At the r²SCAN ΔSCF on r²SCAN+rVV10 geometries level, a surface Hf atom (bonded to 6 O and H; 3.8 Å below the adsorbate-free surface's top heavy atom; one of 2 alike) beside intact adsorbed BH3 on amorphous HfO2 with 6.7 OH per nm² (coverage 0.84 per nm²) (remark: its lab check passed, but had no case like this; one small patch, and a learned potential made the glass; its calibration, in a metal, may not carry over; less sure for a transition metal in a compound) shows a Hf 4f7/2 binding energy (referenced to the vacuum level of the adsorbate-free surface, calibrated to one measured line) of 20.53 eV.